DFT results

Within r2SCAN+rVV10, Au2WS4 (I-42m) is found to have a K0 of 33 GPa.
Within SevenNet-l3i5 (machine-learned potential), monoclinic BaSrMgGa2P4 (Cm, no. 8) is found to have a K0 of 47 GPa.
Within PET-OMAD-S (machine-learned potential), orthorhombic ScWO4 (Cmmm, no. 65) is found to have a K0 of 208 GPa.
trigonal SrRuTeO6 (P312, no. 149) was studied in MACE-MPA-0+D3(BJ) (machine-learned potential), where its K0 equals 87 GPa.
Within r²SCAN, BiCN2F (Cmcm) is found to have a K0 of 74 GPa.
tetragonal CaZnBiSb (I4/mmm, no. 139) was studied in GGA-PBEsol, where its K0 equals 43 GPa.
Sr3Al3Ge2TaO14 (P321) was studied in SevenNet-0+D3(BJ) (machine-learned potential), where its K0 equals 96 GPa.
rhombohedral TaNb2W4Cr (R-3m, no. 166) was studied in GGA-PBEsol, where its K0 equals 261 GPa.